Simulation summary

Task: estimate the r²SCAN+D3(BJ) result for skippenite (Bi2Se2Te) (R-3m, #166).
Answer: a-axis lattice constant 4.234 Å, lattice constant c 29.79 Å, theoretical density 7.578 g/cc, avg. NN distance rNN 2.942 Å and minimum nearest-neighbour distance for Bi 2.870 Å
Experiment gives it a = 4.183, c = 29.137 Å (tetradymite-type) and a density of 7.94 g/cm³ (tetradymite structure, from X-ray cell).

Q: What does PET-OMat-S (machine-learned potential) give for Mg3Mn3Se4Te2 (P3m1, #156) (remark: not the ground state)?
A: The bulk elastic modulus is 41 GPa.

Q: What does LAK give for bcc molybdenum (-3% strain applied along the [001] axis)?
A: The (ρλ)_ab is 6.769 10⁻¹⁶ Ω m², the ρ0 × λ (∥ c) is 6.561 10⁻¹⁶ Ω m², the elastic strain energy is 19.90 meV/atom and the σ (uniaxial, tension positive) is -12.43 GPa.

Q: What does DFT (PBEsol) give for intermetallic RhCu2Al (P4mm, #99)?
A: The electronic DOS in a window of about ±0.2 eV centered on the Fermi energy is 0.384 states/eV per atom, the Fermi-surface average of vF is 4.860 10⁵ m/s, the Hill shear modulus is 59.36 GPa, the Young's modulus (Voigt–Reuss–Hill average) is 160.3 GPa, the Drude plasma energy ħω_p averaged over directions is 5.007 eV and the in-plane Drude plasma frequency is 5.529 eV.

Task: estimate the optB88-vdW result for Mg2NiAu3 (R-3m).
Answer: atomic volume 18.1 Å^3/atom

Q: What does DFT-LDA give for Mg5SSeTe3 (R3m, #160) (-0.8% strain applied along the [0001] axis)?
A: The elastic strain energy is 0.293 meV/atom and the σ (uniaxial, tension positive) is -0.418 GPa.

Q: What does DFT (PBEsol) give for Cu2ZnSnS2Te2 (Fmm2, #42)?
A: The bulk elastic modulus is 64 GPa.

Task: estimate the AM05 result for CaF2 (Pnnm) (remark: doubtful: it includes the strain energy of another functional's geometry).
Answer: formation energy per atom -3.83 eV per atom
Experiment gives CaF2 (fluorite, Fm-3m) a formation enthalpy of -1228 kJ/mol (298.15 K).